Simulation summary

With DD-RSH-CAM, we obtain for substitutional scandium on the zirconium site in ordered PbZr0.5Ti0.5O3 [R3m] (remark: this charge state isn't settled) a nearest-neighbor Sc-O distance (charge state +3) of 1.99 Å, an off-center distance of the Sc dopant, charge state +3 of 0.37 Å, a nearest-neighbor Sc-O distance (charge state +2) of 1.95 Å, an off-center distance of the Sc dopant, charge state +2 of 0.47 Å, a nearest-neighbor Sc-O distance (charge state -1) of 2.02 Å and an off-center distance of the Sc dopant, charge state -1 of 0.11 Å.